Computed values

Formula & Space group & Theory & Result \\
\hline
rhombohedral perovskite LaCuO$_{3}$ & - & DFT (r2SCAN) & bulk modulus B 176 GPa \\
MgV$_{2}$O$_{6}$ & P-1 & DFT (r2SCAN) & bulk modulus B 90 GPa \\
Heusler Co$_{2}$FeGa & - & r2SCAN, quasi-harmonic to first order & direction-averaged linear expansion coefficient α$_{L}$(300 K) computed with the r2SCAN functional 10.57 ppm/K; linear thermal expansivity α averaged from 300 K to 1000 K using the r2SCAN meta-GGA 11.7 ppm/K; r2SCAN Grüneisen parameter γ at 300 K 1.83; α$_{V}$ B$_{T}$ (300 K, r²SCAN) 6.10 MPa/K \\
GaAs3O6 & Cmc21 & r2SCANh & heat of formation -1.27 eV/atom \\
Tl$_{4}$As$_{2}$S$_{5}$ & Cm & DFT (r2SCAN) & calculated Kane energy at the minimum direct band gap 0.23 eV \\
LiNiVO$_{4}$ & P4$_{3}$22 & r2SCAN+U & Debye sound velocity 4.54 km/s; maximum sound velocity over all directions 7.40 km/s; slowest speed of sound in any crystal direction 3.84 km/s; Z$_{ac}$ (polycrystalline) 31.7 MRayl; Cahill's glass limit of the phonon thermal conductivity at 300 K 1.44 W m⁻¹ K⁻¹ \\
Cu$_{2}$CdSiSe$_{2}$S$_{2}$ & C2 & PBEsol, with HSE06's band energies & share of electron resistivity from LA and TA phonon scattering (nearest 5%) 0.00 %; electron transport relaxation time τ$_{e}$ 67 fs; electron mobility along the highest-mobility axis (full matrix elements) 660 cm² V⁻¹ s⁻¹; absolute value of the Seebeck coefficient S at n = 10¹⁸ cm⁻³ (n-type, same model) 250 μV/K; electron density-of-states effective mass (HSE06) 0.18 m0; electron weighted mobility μ$_{w}$ (mobility × DOS mass^(3/2)) 48 cm² V⁻¹ s⁻¹ \\
LaCoN$_{3}$ & C2/m & DFT (r2SCAN) & bulk modulus B 81 GPa \\